Q: What does PBEsol give for trigonal ZnMgO2 (space group #156) (P3m1 chemical order, 50% hetero-pairs)?
A: The energy measured from that of the P3m1 ordering with an unlike-pair fraction of 17% is -5.354 meV atom⁻¹.